First-principles data

| formula | symmetry | theory | remark | result |
|---|---|---|---|---|
| LuIrSe3 | Pnma, No. 62 | HSE06 hybrid DFT | - | calculated least direct gap 1.63 eV |
| TaI4Br | C2/m | optB86b-vdW | - | density 5.64 g/cm³; energy above competing phases 17 meV/atom |
| LiBa2As | P63/mmc, No. 194 | DFT (PBE) | - | net magnetic moment 0.09 μB/atom |
| InAlTe3 | Cm | r2SCAN meta-GGA | - | formation energy -0.49 eV/atom |
| RbMo3Se3 | P63/m, No. 176 | r2SCAN meta-GGA | - | volume 24.7 Å³/atom |
| In2CrTe4 | C2, No. 5 | r2SCAN+rVV10 | the magnetic order is undecided | net magnetic moment 0.00 μB/atom |
| NiMnO(AsO4) | C2/c, No. 15 | r2SCAN+U | - | density 4.82 g/cm³; energy above competing phases 19 meV/atom |
| Ti2NiAl3 | P63/mmc | DFT (PBE) | - | volume 15.0 Å³/atom |